Simulation summary

r2SCAN+rVV10 with HSE06 band edges run on P-3m1 PdTe2(0001) on F-43m ZnTe(110) (remark: this method failed a lab check: a barrier's change between two metals on one substrate) finished: n-SBH = 1.43 eV, p-SBH = 0.601 eV
HSE06+SOC run on AlAs0.75Sb0.25/AlAs on AlAs(001) finished: conduction band offset (AlAs relative to AlAs0.75Sb0.25) = 0.0580 eV, valence band offset (AlAs0.75Sb0.25 relative to AlAs) = 0.504 eV, calculated band gap Eg of AlAs0.75Sb0.25 = 1.43 eV, calculated band gap Eg of AlAs = 1.99 eV
HSE06 hybrid DFT run on NaLi2LuF6 (R3) finished: calculated smallest direct gap = 9.24 eV
r2SCAN+rVV10 run on tantalum chromium germanide Ta2Cr3Ge (Cmcm, No. 63) finished: interfacial adhesion work W_adh with α-alumina (0001) (DFT, r²SCAN+rVV10) = 2.92 J/m2
r2SCAN+rVV10 run on monolayer GaTe on Sb(01-12) finished: rigid work of separation = 0.280 J/m2, interfacial spacing = 3.59 Å, contact work function = 4.30 eV, vacuum-level shift ΔE_vac upon sheet adsorption = -0.0617 eV
HSE06+SOC run on GaN/AlN heterojunction, coherently strained to (0001)-oriented AlN (remark: this method failed a lab check: barrier for holes) finished: valence band offset (GaN relative to AlN) = 0.894 eV [experimental value: the interface of AlN with GaN: valence band offset = 0.7 eV (in size, XPS)]
r2SCAN meta-GGA run on intermetallic Y3MgWRh4 (I4mm, No. 107) finished: theoretical density = 8.76 g cm⁻³, signed distance to the hull of all other phases (positive above) = 237 meV atom⁻¹, cohesion energy = 5.34 eV/atom, N(EF) = 0.52 per eV per atom
r2SCAN meta-GGA run on ZrGe2N4 (P-3m1) finished: calculated smallest direct gap = 1.67 eV